| formula | symmetry | case | theory | remark | result |
|---|---|---|---|---|---|
| an extra Ag atom in organosilicate glass (SiCOH) with one methyl group to each Si | - | mean over cells' lowest sites | DD-PBE0 on r2SCAN geometries | not checked against measurements; the glass is a bond-switching model; this method may prefer other sites | (2+/1+) thermodynamic transition level above the valence band edge 0.30 eV |
| A-lanthanum(III) oxide | - | Sr–F complex (SrLa–FO), most favourable atomic arrangement for each defect charge | DFT (r2SCAN) | the pair may not be bound; its two charges lie on unlike sites or axes; one charge would lose its carrier to a band; not checked against measurements | (0/2-) thermodynamic transition level above the valence band edge 4.33 eV; dε(0/-2)/dP, referenced to the VBM 8 meV/GPa; pressure coefficient of EC − ε(0/-2) -7 meV/GPa |
| zincblende Si0.5Ge0.5 | - | H–Ga complex (H(i)–Ga(Si)), ordered-alloy cell, spin magnetization 1 μB with defect charge -1 and 0 μB with defect charge -2, defect charge -1 taken in a metastable atomic arrangement | DD-r2SCAN | one charge is never the lowest (negative U); the pair isn't bound at some charges; depends on the cell's size | (1-/2-) thermodynamic transition level above the valence band edge 0.46 eV; (1-/2-) thermodynamic transition level below the conduction band edge 0.64 eV |
| 4H-silicon carbide | - | vacancy–Ge complex (VC–GeSi), hexagonal Si site plus cubic (k) C site, M(q = -1) = 1 μ_B, M(q = -2) = 0 μ_B | HISS | this method missed its lab check | (1-/2-) thermodynamic transition level above the valence band edge 3.12 eV; (1-/2-) thermodynamic transition level below the conduction band edge 0.56 eV |
| gallium(III) arsenide | - | Rh interstitial defect (Rh(i)), net spin moment: 1 μB for charge 0, 0 μB for charge -1 | DD-r2SCAN | - | (0/1-) thermodynamic transition level above the valence band edge 0.96 eV; (0/1-) thermodynamic transition level below the conduction band edge 0.39 eV |
| tetragonal BaTiO3 | P4mm | Ce on Ba's site | DD-RSH-CAM | the perfect host is probably unstable at 0 K; less sure for a partly filled d or f shell; not checked against measurements | (2+/1+) thermodynamic transition level above the valence band edge 2.06 eV; (2+/1+) thermodynamic transition level below the conduction band edge 2.26 eV; (1+/0) thermodynamic transition level above the valence band edge 3.69 eV; (1+/0) thermodynamic transition level below the conduction band edge 0.63 eV |
| gallium(III) nitride | - | Si–Mn complex (SiGa–MnGa), most favourable atomic arrangement for each defect charge | DFT (r2SCAN) | the pair may not be bound; its two charges lie on unlike sites or axes; not checked against measurements | (2+/1+) thermodynamic transition level above the valence band edge 0.39 eV; dε(+2/+1)/dP, referenced to the VBM 4 meV/GPa; pressure coefficient of EC − ε(+2/+1) 32 meV/GPa |
| ordered In0.5Al0.5P | P-4m2 | S dopant on a P site (SP) | DD-RSH-CAM | this method missed its lab check | (1+/1-) thermodynamic transition level above the valence band edge 2.23 eV; (1+/1-) thermodynamic transition level below the conduction band edge 0.14 eV |
| ordered Ga0.5Al0.5Sb | P-4m2 | Cu dopant on a Ga site (CuGa), chemically ordered alloy | hybrid DFT (HSE06) | spin-orbit coupling matters here, and is left out; may be too deep; less sure for a partly filled d or f shell; this method missed its lab check | (1-/2-) thermodynamic transition level above the valence band edge 0.47 eV; (1-/2-) thermodynamic transition level below the conduction band edge 0.62 eV |
| monoclinic HfO2 | P21/c | vacancy of Hf next to interstitial H, net spin 1 μB at charge -2 and 0 μB at charge -3 | HISS | one charge is never the lowest (negative U); this method missed its lab check | (2-/3-) thermodynamic transition level above the valence band edge 2.18 eV; (2-/3-) thermodynamic transition level below the conduction band edge 4.40 eV |
| zinc-blende CdS | F-43m | interstitial Pd | hybrid DFT (HSE06) | a lower state may be missing; less sure for a partly filled d or f shell; a charge may not be stable; this method missed its lab check | (2+/1+) thermodynamic transition level above the valence band edge 0.03 eV; (2+/1+) thermodynamic transition level below the conduction band edge 2.07 eV |
| Ni on Pt's site beside a vacancy of Se in free-standing monolayer 1T-PtSe2 | - | - | r2SCAN+rVV10 | such values missed their lab check | (1+/0) thermodynamic transition level above the valence band edge 0.07 eV; (1+/0) thermodynamic transition level below the conduction band edge 1.50 eV; CTL (+1/0) w.r.t. vacuum -5.88 eV; (0/1-) thermodynamic transition level above the valence band edge 1.17 eV; (0/1-) thermodynamic transition level below the conduction band edge 0.40 eV; CTL (0/-1) w.r.t. vacuum -4.78 eV |
| zircon (ZrSiO4) | - | W dopant on a Si site (WSi) | r2SCAN with HSE06 band edges | spin-orbit coupling matters here, and is left out; less sure for a partly filled d or f shell; an unsure finite-size correction; the carriers may be the host's own; a charge may not be stable; the host's gap may be too narrow | (3-/4-) thermodynamic transition level above the valence band edge 5.91 eV; (3-/4-) thermodynamic transition level below the conduction band edge 0.54 eV |
| ordered Hf0.5Zr0.5O2 | Pc | oxygen divacancy (VO–VO), O sites coordinated by 2 Hf + 2 Zr (mean bond 2.19 Å) and by 2 Hf + 2 Zr (mean bond 2.19 Å), magnetic moment 1 μB for q = -1 and 0 μB for q = -2, q = -2 in its metastable geometry | HISS | one charge is never the lowest (negative U); this method missed its lab check | (1-/2-) thermodynamic transition level above the valence band edge 5.91 eV; (1-/2-) thermodynamic transition level below the conduction band edge 0.59 eV |
| MgZnSe2 | P-4m2 | As on Zn's site, an ordered alloy | r2SCAN+rVV10 with HSE06 band edges | the host's gap may be too narrow | (1+/0) thermodynamic transition level above the valence band edge 1.84 eV; (1+/0) thermodynamic transition level below the conduction band edge 1.10 eV; (0/1-) thermodynamic transition level above the valence band edge 2.37 eV; (0/1-) thermodynamic transition level below the conduction band edge 0.57 eV |
| free-standing InSe monolayer with an Sn adatom | - | - | r2SCAN+rVV10 with spin–orbit coupling | such values missed their lab check | (2+/1+) thermodynamic transition level above the valence band edge 0.27 eV; (2+/1+) thermodynamic transition level below the conduction band edge 1.78 eV; CTL (+2/+1) w.r.t. vacuum -5.97 eV; (1+/0) thermodynamic transition level above the valence band edge 1.25 eV; (1+/0) thermodynamic transition level below the conduction band edge 0.79 eV; CTL (+1/0) w.r.t. vacuum -4.99 eV |
| α-aluminium oxide | R-3c | Zr–N complex (ZrAl–NO), most favourable atomic arrangement for each defect charge | DFT (r2SCAN) | its two charges lie on unlike sites or axes; not checked against measurements | (0/1-) thermodynamic transition level above the valence band edge 6.19 eV; dε(0/-1)/dP, referenced to the VBM 18 meV/GPa; pressure coefficient of EC − ε(0/-1) 32 meV/GPa |
| interstitially incorporated Ir in amorphous Zr2Al2O7 | - | average of the lowest-energy sites of the cells | DFT (r2SCAN) | not checked against measurements; a learned potential made the glass | (3+/1+) thermodynamic transition level above the valence band edge 1.52 eV; (1+/1-) thermodynamic transition level above the valence band edge 2.89 eV |
| cross-layer V_S–Te_S complex in freestanding single-layer 2H-WS2 | - | - | rev-vdW-DF2 | such values missed their lab check | (0/1-) thermodynamic transition level above the valence band edge 1.77 eV; (0/1-) thermodynamic transition level below the conduction band edge 0.10 eV; CTL (0/-1) w.r.t. vacuum -4.16 eV |
| rhombohedral perovskite lanthanum aluminum oxide | - | Gd dopant on an Al site (GdAl) | r2SCAN with HSE06 band edges + a polaron self-interaction correction | r2SCAN misplaces the host's 4f levels; the host's gap may be too narrow | (1+/0) thermodynamic transition level above the valence band edge 0.72 eV; (1+/0) thermodynamic transition level below the conduction band edge 4.60 eV |
| rutile titania | - | Fe dopant on a Ti site (FeTi), net spin moment: 3 μB for charge +1, 4 μB for charge 0 | hybrid DFT (HSE06) | one charge is never the lowest (negative U); the spin is unsure; depends on the cell's size; the host itself traps this carrier about as well | (1+/0) thermodynamic transition level above the valence band edge 0.37 eV; (1+/0) thermodynamic transition level below the conduction band edge 3.05 eV |
| beta-gallia | C2/m | vacancy–Zr complex (VGa–ZrGa), at Ga sites with 4 O neighbors (average 1.84 Å) and 4 O neighbors (average 1.84 Å), spin moment 2 μB in the 0 charge state and 1 μB in the -1 charge state | HISS | it has rearranged away from the named sites; one charge is never the lowest (negative U); this method missed its lab check | (0/1-) thermodynamic transition level above the valence band edge 2.58 eV; (0/1-) thermodynamic transition level below the conduction band edge 2.81 eV |
| silicon carbodiimide nitride | Aea2 | Fe dopant on a Si site (FeSi) | hybrid DFT (HSE06) | less sure for a partly filled d or f shell; a charge may not be stable; the host's gap may be too narrow; this method missed its lab check | (1+/0) thermodynamic transition level above the valence band edge 0.07 eV; (1+/0) thermodynamic transition level below the conduction band edge 5.72 eV |
| diamond (carbon) | - | Be–Be complex (BeC–BeC), most favourable atomic arrangement for each defect charge | DD-r2SCAN | - | (0/1-) thermodynamic transition level above the valence band edge 1.34 eV; dε(0/-1)/dP, referenced to the VBM 6 meV/GPa; pressure coefficient of EC − ε(0/-1) 0 meV/GPa |